Simulation summary

compound; space group; system; theory; remark; result
KBaBi; P-62m; -; r2SCAN meta-GGA; -; "orientationally averaged effective hole mass (harmonic average) 0.288 m_0; G_VRH 12.73 GPa; Hill Young's modulus EH 31.93 GPa; elastic stiffness constant C11 36.63 GPa; elastic stiffness constant C12 14.29 GPa"
Cs2LiYI6; #225; +2% uniaxial strain along [110], other dimensions held; TASK; doubtful; orientationally averaged effective hole mass (harmonic average) 1.085 m_0
C2H4N4; #14; -; N12; -; orientationally averaged effective hole mass (harmonic average) 5.294 m_0
wurtzite-stannite Cu2CdGeS4; Pmn21; +1.6% uniaxial strain along [001]; HLE17; -; orientationally averaged effective hole mass (harmonic average) 0.725 m_0
PbSnS2; #38; +1% biaxial strain in the (001) plane; MS0; -; orientationally averaged effective hole mass (harmonic average) 0.208 m_0
CsKIn2F6; #146; +0.8% biaxial strain in the (10-10) plane; DFT-LDA; doubtful; orientationally averaged effective hole mass (harmonic average) 1.676 m_0
Bi2SO5; P1; at 5 GPa; mBJ; -; orientationally averaged effective hole mass (harmonic average) 1.579 m_0
Pb2Cd6Se7S; Cm; on the lattice of Pb2Sn6Se7S; r2SCAN meta-GGA; doubtful; orientationally averaged effective hole mass (harmonic average) 0.561 m_0
La3POS2; #12; -; r2SCAN meta-GGA; doubtful; orientationally averaged effective hole mass (harmonic average) 5.719 m_0
Ge4SeTe3; #8; -; DFT-LDA; -; orientationally averaged effective hole mass (harmonic average) 0.232 m_0
BaCuBiS3; #11; +1.5% uniaxial strain along [010], other dimensions held; r2SCAN meta-GGA; doubtful; orientationally averaged effective hole mass (harmonic average) 1.740 m_0
Na2Nb2Se3S; P3m1; -; WC; -; orientationally averaged effective hole mass (harmonic average) 0.713 m_0
SrZnGe2O6; R-3; -; r2SCAN+D3(BJ)-ATM; -; orientationally averaged effective hole mass (harmonic average) 2.238 m_0
RbPaF6; #67; -; DFT-LDA; doubtful; orientationally averaged effective hole mass (harmonic average) 5.280 m_0
MgGa2SnN4; #25; -; r2SCAN+SOC; -; orientationally averaged effective hole mass (harmonic average) 0.333 m_0
Mg2V2O7; #12; -; AK13; -; orientationally averaged effective hole mass (harmonic average) 2.649 m_0
InTlF6; R-3; on the lattice of InRhF6; HSE06 hybrid DFT; doubtful; orientationally averaged effective hole mass (harmonic average) 1.875 m_0
Pb3S2Se; P63/mmc; -; DFT (PBEsol); -; orientationally averaged effective hole mass (harmonic average) 0.242 m_0
MgCdZnHgTe4; #25; +1% uniaxial strain along [010]; mBJ; -; orientationally averaged effective hole mass (harmonic average) 0.340 m_0
BaCa3Te4; Cmmm; -; mBJ; -; orientationally averaged effective hole mass (harmonic average) 0.423 m_0
Ni2VTaO6; #146; -; HSE06 hybrid DFT; -; "orientationally averaged effective hole mass (harmonic average) 2.792 m_0; largest local magnetic moment (spin contribution) 1.726 Bohr magnetons"
C4H5N3O2; #1; +1% uniaxial strain along [010]; SOGGA; -; orientationally averaged effective hole mass (harmonic average) 1.688 m_0
ScGa5B2N8; #156; -; TM; doubtful: the cell isn't fully relaxed; orientationally averaged effective hole mass (harmonic average) 0.678 m_0
AgGaOS; P21/c; -; DFT-LDA; -; orientationally averaged effective hole mass (harmonic average) 0.972 m_0